Computed values

* InAlP2 (P-4m2) with Cd on 3.12% of the Al sites (3.4×10²⁰ cm⁻³), ordered alloy, periodic array of neutral dopants, at the undoped r2SCAN lattice, no spin-orbit coupling: LAK on r²SCAN geometries (remark: the same calculation in HSE06 missed its lab check) optical effective mass of the holes 0.679 m_e, unscreened plasma energy 0.831 eV
* InAlP2 (P-4m2) doped with magnesium to 3.4×10²⁰ cm⁻³ (3.12% of the aluminum sites), ordered alloy, neutral dopants in a periodic supercell, undoped r2SCAN lattice parameters, without SOC: DFT-r2SCAN (remark: the same calculation in HSE06 missed its lab check) optical effective mass of the holes 0.610 m_e, unscreened plasma energy 0.877 eV
* InAlP2 (P-4m2) doped with beryllium to 3.4×10²⁰ cm⁻³ (3.12% of the indium sites), ordered alloy, neutral dopants in a periodic supercell, undoped r2SCAN lattice parameters, without SOC: DFT-r2SCAN (remark: the same calculation in HSE06 missed its lab check) optical effective mass of the holes 0.596 m_e, unscreened plasma energy 0.887 eV
* P-4m2 GaAlAs2 doped with 1.4×10²¹ cm⁻³ Cd (12.5% of the Ga sites), ordered alloy, neutral dopants in a periodic supercell, undoped r2SCAN lattice parameters, without SOC: TASK on r²SCAN geometries (remark: the same calculation in HSE06 missed its lab check) optical effective mass of the holes 0.539 m_e, unscreened plasma energy 1.87 eV
* InAlP2 in space group P-4m2 doped to 6.8×10²⁰ cm⁻³ with C on the P sublattice (3.12% of sites), ordered alloy, neutral dopants in a periodic supercell, undoped r2SCAN lattice parameters, without SOC: LAK on r²SCAN geometries (remark: the same calculation in HSE06 missed its lab check) optical effective mass of the holes 0.724 m_e, unscreened plasma energy 1.14 eV
* cubic BN (F-43m) doped with C on 3.12% of the N sites (2.7×10²¹ cm⁻³), non-SOC calculation, ordered array of charge-neutral dopants, undoped r2SCAN cell parameters, dopant point group -43m: HSE06 on r²SCAN geometries (remark: this method missed its lab check; another form is close in energy, and other methods may prefer it; the mass is rough, as the band is strongly mixed) optical effective mass of the holes 0.748 m_e, unscreened plasma energy 2.21 eV
* Sb-site-doped AlSb (F-43m) with 2.7×10²⁰ C atoms per cm³ (1.56% of that sublattice), periodically arranged neutral impurities, cell dimensions from r2SCAN+rVV10 for the undoped crystal, no spin-orbit interaction: TASK on r²SCAN geometries (remark: the same calculation in HSE06 missed its lab check) optical effective mass of the holes 0.404 m_e, unscreened plasma energy 0.956 eV
* Si3Ge (P-4m2) doped with aluminum to 1.9×10²⁰ cm⁻³ (0.521% of the silicon sites), ordered-alloy crystal, periodically repeated neutral dopant, C2v site next to 2 Si and 2 Ge, fixed undoped r2SCAN cell, no spin–orbit coupling: LAK on r²SCAN geometries (remark: the same calculation in HSE06 missed its lab check; another form is close in energy, and other methods may prefer it) optical effective mass of the holes 0.340 m_e, unscreened plasma energy 0.874 eV